First-principles data

[r²SCAN+rVV10] BiSbTe₂Se in R3m, no. 160: density = 6.94 g/cm³, energy above competing phases = 27 meV/atom, cohesive energy = 2.85 eV/atom
[HSE06+D3] MgSeS in R3m, no. 160: net magnetic moment = 0.00 μB/atom
[r²SCAN] BaPd3Sb5 in P6/mmm: bulk modulus = 43 GPa
[r²SCAN] FeCo₂Si₆ in I4/mmm, no. 139: volume = 12.7 Å³/atom